First-principles data

formula  space group  system  functional  result
PbGe3SSe3  Cm  -1.5% uniaxial strain along [010]  r2SCAN meta-GGA  mean atomic volume 25 A^3/atom
HfFe2Ge  Fm-3m  -  HSE06 hybrid DFT  computed VBM–CBM gap 1.7 eV
orthorhombic ordered Hf0.5Ti0.5Si2  F222  (001) plane strained biaxially by +2.4%, remaining dimensions unchanged  DFT (PBEsol)  average DOS within approximately ±0.2 eV of the Fermi level 0.357 states/eV per atom; average of the two in-plane principal stresses (tension taken as positive) 7.364 GPa
Y2Pt4ZnAl3  P-4m2  -  SevenNet-0 (machine-learned potential)  shear modulus (VRH average) 15.58 GPa; modulus of elasticity (Hill average) 44.88 GPa; elastic modulus C11 132.0 GPa; elastic modulus C12 123.9 GPa; elastic modulus C13 114.4 GPa; elastic modulus C33 158.2 GPa